r2SCAN+rVV10 predicts that Lu replacing Y in Y2CoS2Te2O14 (space group P-1) (sublattice concentration 1/4) has a cell spin magnetic moment of 6 Bohr magnetons and a highest spin magnetic moment among all atomic sites of 2.640 Bohr magnetons.
PET-OMat-S (machine-learned potential) predicts that ScFe4Si2 (space group P42/mnm) has an atomic volume of 12.5 Å^3/atom.
HSE predicts that B replacing N (4-fold site) in Hf4N5 (space group I4/m) (sublattice concentration 1/20) has a DOS near E_F (about ±0.4 eV) of 0.146 states/eV per atom.
HSE predicts that Hf replacing Nb in niobium tetratelluride (space group C2/c) (sublattice concentration 1/6) (remark: doubtful: it includes the strain energy of another functional's geometry) has a ΔE_sub of -1.23 eV.
GGA-PBEsol gives ZnCdSn2As4 (space group I-4) a compression modulus of 59 GPa.
r2SCAN+rVV10 predicts that Ag replacing Cu in LaNi4Cu (space group P-6m2) (sublattice concentration 1/6) has a DOS near E_F (about ±0.4 eV) of 0.778 states/eV per atom, a spin polarization P close to the Fermi level of -44.02 %, a cell spin magnetic moment of 6.473 Bohr magnetons and a highest spin magnetic moment among all atomic sites of 0.362 Bohr magnetons.
mBEEF gives the (010) surface of MoPt5 (space group Cmmm) (5.9 Å film) (remark: doubtful: it includes the strain energy of another functional's geometry) a surface energy γ of 1.73 J/m^2.
r²SCAN predicts that the neutral Rh self-interstitial in Sc2Rh5P2 (space group P4/mmm) (cell size N_atoms = 36) has a DOS near E_F (about ±0.4 eV) of 0.429 states/eV per atom.
PET-MAD-S 1.6 (machine-learned potential) predicts that Ta5W4Pd (space group P4/mmm) has an atomic volume of 16.8 Å^3/atom.
r²SCAN gives W replacing Ta in K3TaSe2Po2 (space group Fmm2) (sublattice concentration 1/4) a unit cell dimension a of 11.16 Å, a lattice constant b of 12.45 Å, a unit-cell edge length c of 8.700 Å, a mean dopant–neighbour distance over the 2 closest atoms of 2.338 Å and a change in average atomic volume of -0.431 %.
r²SCAN predicts that a neutral Mg-site vacancy in SrMg2Sn4 (space group P-1) (cell size N_atoms = 28) has a DOS near E_F (about ±0.4 eV) of 0.339 states/eV per atom.
r2SCAN+SOC gives the (11-20) facet of Y2ScN3 (space group P-3m1) (d_slab = 5.0 Å) (remark: doubtful: it includes the strain energy of another functional's geometry) a surface energy γ of 2.78 J/m^2.
SevenNet-l3i5 (machine-learned potential) gives Cl replacing F in barium hexafluororhodate(IV) (space group R-3m) (sublattice concentration 1/18) a ΔE_sub of 1.91 eV.
GGA-PBEsol gives the (11-20) surface of CsBrF6 (space group R-3m) (5.8 Å film) a conduction band minimum below the vacuum level of 4.20 eV.
HSE predicts that the (100) facet of Ga2AlP2Sb (space group Imm2) (d_slab = 8.0 Å) has a conduction band minimum below the vacuum level of 3.90 eV.
PET-MAD-S 1.6 (machine-learned potential) predicts that the (100) facet of LaRhGa (space group P4/nmm) (d_slab = 10.7 Å) has a surface energy γ of 1.05 J/m^2.
HSEsol predicts that the (10-10) facet of Ca2LaGa6 (space group P6/mmm) (d_slab = 19.1 Å) (remark: doubtful: it includes the strain energy of another functional's geometry) has a surface energy γ of 1.33 J/m^2.
r²SCAN predicts that Ga6P5As (space group P2) has a unit cell dimension a of 5.484 Å, a lattice constant b of 5.485 Å and a unit-cell edge length c of 8.667 Å.
HSE06+D3(BJ) predicts that As2S2O (space group C2) has a calculated band gap E_g of 2.14 eV.
HSE gives Te substituting for As in SrCaCu2As2 (space group P-3m1) (1 in 8) a calculated widest band gap in the vicinity of the Fermi level of 0.468 eV and a calculated energy gap between occupied and unoccupied states of 0.000 eV.
DFT-LDA predicts that the (010) facet of Nb5Al (space group Cmmm) (d_slab = 6.8 Å) has an E_vac − E_F of 4.49 eV.
r²SCAN predicts that the (11-20) facet of ZrTiAs2 (space group P-3m1) (d_slab = 3.7 Å) (remark: doubtful) has a DOS near E_F (about ±0.2 eV) of 0.574 states/eV per atom.
mBEEF predicts that a neutral Zr-site vacancy (6-fold site) in Zr3Pd4Ge2Si2 (space group C2/m) (vs. pure elements, 33 atoms/cell) (remark: doubtful: it includes the strain energy of another functional's geometry) has a ΔE_f of 3.08 eV.
r²SCAN gives the (10-10) surface of Mo2GaC MAX phase (space group P63/mmc) (13.1 Å film) a surface energy γ of 2.68 J/m^2.